{"formula": "amorphous indium-gallium oxide (3:1 In:Ga)", "case": "O atom (bonded to 2 In and 1 Ga at 1.90 to 2.29 Å), quenched structure 6, no defects", "xc": "HSE06 on r2SCAN geometries", "remark": "such values missed their lab check; a learned potential made the glass", "nuclear quadrupole coupling constant C_Q of ¹⁷O [MHz]": 5.05}
{"formula": "ZrB2", "sg": "P6/mmm", "case": "interstitial Sb diffusion", "xc": "optB86b-vdW on r2SCAN geometries", "remark": "not checked against measurements; may not be converged with the cell's size", "solution energy at the highest saddle point, relative to bulk Sb [eV]": 15.79}
{"formula": "H-terminated Si(100)-(2×1) (one H per dimer atom)", "case": "Cl atom (bonded to Nb; Cl-Nb 2.26 Å) of intact adsorbed NbCl5, 0.85 nm⁻² coverage", "xc": "r2SCAN ΔSCF on r2SCAN+rVV10 geometries", "remark": "not checked against measurements", "initial-state contribution to the Cl 2p3/2 core-level shift relative to Cl bonded to Nb in gaseous NbCl5, a mean over 5 such atoms [eV]": -0.02}
{"formula": "rutile SnO2", "sg": "P42/mnm", "case": "Al–Al defect pair (Al_Sn–Al_Sn), charge -1, spin 1/2, about Cs symmetry, nucleus: Sn with 6 O at 2.06 to 2.09 Å, 4.67 Å from the atom with the most spin", "xc": "hybrid DFT (HSE06)", "remark": "the isotropic part lacks core polarization", "smallest-magnitude principal value of the ¹¹⁹Sn hyperfine tensor [MHz]": 17.6, "¹¹⁹Sn HFC tensor principal value (second largest in magnitude) [MHz]": 17.6, "tin-119 hyperfine tensor eigenvalue with the largest absolute value [MHz]": 19.1}
{"formula": "wurtzite GaN", "case": "F–P defect pair (F_N–P_N), charge +1, spin 1/2, about C1 symmetry, nucleus: Ga with 4 N at 1.93 to 1.95 Å, 5.17 Å from the atom with the most spin", "xc": "r2SCAN on HSE06 geometries", "remark": "this charge is never the stable one; the sign means little, as η is near 1", "⁶⁹Ga quadrupole coupling constant [MHz]": -5.47}
{"formula": "water attack on cluster-modeled SiGe (SiH2(GeH3)-GeH3) with Si-Ge bond rupture in aqueous solution", "case": "associative reaction in pure water with 6 more waters included explicitly", "xc": "ωB97M-V/SMD//B3LYP-D4", "remark": "this method missed its lab check; the change with temperature is unreliable; ωB97M-V's barriers for Ge and SiGe are far above those from measured etch rates", "overall free-energy barrier ΔG‡ (80 °C, largest climb from the reactants or any earlier minimum) [kJ/mol]": 112.0, "log10 of the Eyring rate constant per bond (s⁻¹) in pure water at 80 °C": -3.7, "overall free-energy barrier ΔG‡ (160 °C, largest climb from the reactants or any earlier minimum) [kJ/mol]": 126.4, "log10 of the Eyring rate constant per bond (s⁻¹) in pure water at 160 °C": -2.3}
{"formula": "P42/nmc tetragonal ZrO2, Na on 6.25% of cation sites, compensating O vacancies on 4.69% of O sites", "case": "zero stress, one Zr30Na2O61 special quasirandom structure (SQS)", "xc": "DFT (LDA)", "remark": "the same calculation in r2SCAN+rVV10 missed its lab check", "mean static relative permittivity at constant strain": 33.2, "smallest eigenvalue of the static εr tensor at zero strain change": 23.6, "second-largest principal static permittivity at constant strain": 34.8, "largest eigenvalue of the static dielectric tensor at fixed strain": 41.0}
{"formula": "amorphous gallium-zinc oxide (2:1 Ga:Zn)", "case": "O atom (bonded to 3 Ga; 2.90 Å from the defect) at interstitial H (charge -1; as H on metal; nearest metals Ga at 1.5 Å, Ga at 2.5 Å, Ga at 2.8 Å, Ga at 3.0 Å and Ga at 3.1 Å)", "xc": "LAK on r2SCAN geometries", "remark": "such values missed their lab check; a learned potential made the glass; usually not the lowest form at this charge", "nuclear quadrupole coupling constant C_Q of ¹⁷O [MHz]": 5.01}
{"formula": "gaseous Zr(NHtBu)(OMe)3", "case": "name: (tert-butylamido)trimethoxozirconium", "xc": "ωB97X-D3(BJ)", "Zr-N internuclear distance [angstrom]": 2.050, "minimum center–ligand bond length r(Zr–O) [angstrom]": 1.928, "center-to-ligand d_max(Zr–O) [angstrom]": 1.939, "minimum bond angle θ(N–Zr–O) [°]": 104, "∠(N–Zr–O)_max [°]": 111, "smallest O–Zr–O valence angle [°]": 109}
{"formula": "unpassivated Si(111)-2×2 surface with silicon adatoms", "case": "neutral Pb atom on Si's site, 1.54 nm² supercell", "xc": "rev-vdW-DF2//r2SCAN+rVV10", "remark": "r2SCAN+rVV10 missed its lab check", "segregation energy from layer 6 to the adatom position, negative if favored [eV]": -1.99, "energy change on moving the atom from the sixth atomic layer to a top-layer site that bears an adatom, negative if favourable [eV]": -0.99, "layer-6-to-top-layer threefold-site segregation energy, negative if favourable [eV]": -1.36, "E_seg (layer 6 → layer 2), negative if favorable [eV]": -0.57, "6th-to-3rd-layer segregation energy, negative when segregation is favoured [eV]": -0.27}
{"formula": "(CH3)2NNH2 adsorbed on Ir(111) precovered with 2.5 Me-amd per nm²", "case": "1.61 nm² cell, Me-amd: N,N'-dimethylacetamidinate", "xc": "optB88-vdW//rev-vdW-DF2", "remark": "the same calculation in rev-vdW-DF2 missed its lab check on clean surfaces", "E_ads (negative if bound) [eV]": -1.13}
{"formula": "gas-phase dissociative electron attachment e⁻ + ScH(OiPr)2 → Sc(OiPr)2⁻ + H", "xc": "PBE0-D3(BJ)//ωB97X-D3(BJ)", "remark": "not checked against measurements", "thermochemical onset at 0 K [eV]": 2.33}